First-principles data

* BeCN2 [I-4m2], Ge incorporated on the C sublattice (Ge_C), 1 in 9: DFT-PBEsol substitution energy 3.72 eV
* Ca4Zn3In [I4/mmm]: hybrid DFT (HSE06) (remark: doubtful: it includes the strain energy of another functional's geometry) formation energy -0.27 eV/atom
* CoPtCu4 [P-3m1], (10-10) surface, 9.0 Å film: hybrid DFT (HSE06) theoretical band gap 0.00 eV
* Y3AsS2(10-10) slab [P-3m1], 6.8 Å film: SOGGA density of states within about 0.2 eV of the Fermi level 0.509 states/eV per atom
* Zr5Zn(110) slab [P4/mmm], 6.7 Å film: r2SCAN+rVV10+SOC work function 4.01 eV
* Te4AsP3S2 [Cm]: rVV10 formation energy 0.03 eV/atom
* ordered V3Mo0.5W0.5Mn4 [Fmmm]: DFT-PBEsol theoretical band gap 0.00 eV
* CaIrP, (100)-oriented film, about 8 Å thick (on the ordered crystal's own axes), with La for the outermost Ca: DFT (LDA) density of states within about 0.2 eV of the Fermi level 0.551 states/eV per atom
* Mg3FeAl9Si5 [P31m]: hybrid DFT (HSE06) density of states within about 0.4 eV of the Fermi level 0.178 states/eV per atom
* SrMgZn, (001) film, about 8 Å thick (on the ordered crystal's own axes): optPBE-vdW work function 2.60 eV
* MgRh2BiO6 [R3], neutral O vacancy (V_O) (3-fold site), 40-atom cell: DFT (r2SCAN) (remark: doubtful: the average over energy may be far from the value at the Fermi level itself, and can even change the other way) density of states within about 0.4 eV of the Fermi level 0.295 states/eV per atom
* ordered Mg0.5Zn0.5O(100) slab [Pmmn], 6.0 Å film: DFT (LDA) (remark: doubtful: it includes the strain energy of another functional's geometry) surface energy 2.35 J/m2